crystal, case, method, remark, result
bare Ru(0001), "reaction SiMe3(NEt2) → C7H18NSi* + H* (by C-H scission; SiMe3(NEt2) = (diethylamino)trimethylsilane), 1.01 nm² cell", optB88-vdW//r2SCAN+rVV10, not checked against measurements, reaction energy to the adsorbed products relative to the separated reactants (annealed surface) -1.49 eV
*HCN → *CN + *H on CoSi2(111) (Si-terminated), -, rev-vdW-DF2, not checked against measurements, "reaction energy E_rxn, non-interacting separate adsorbates 0.30 eV"